Calculated properties

[r2SCAN+rVV10] Rb₄CdW₂O₆F₆(0001) surface (#166): ionization potential (IP) = 5.99 eV